Simulation summary

DFT (PBEsol) gives the (100) surface of IrGa3 in P42/mnm (13.0 Å film) an E_surf of 1.61 J/m^2.